| formula | system | theory | remark | quadrupole coupling C_Q of ²H [MHz] | field-gradient asymmetry η |
|---|---|---|---|---|---|
| low-density non-crystalline InGaZnO4 (mass density 5.53 g/cm³) | H atom (of a hydroxyl; nearest O at 0.996 and 1.70 Å; its O has Ga at 1.91 Å (which has 4 O), Zn at 2.01 Å (4 O), In at 2.41 Å (6 O)) at interstitial H (charge +1; as a hydroxyl; nearest metals Zn at 2.4 Å, Ga at 2.5 Å, Ga at 2.5 Å, In at 2.6 Å and In at 3.0 Å) | r2SCAN | such values missed their lab check, which had only other elements; a learned potential made the glass | 0.199 | 0.13 |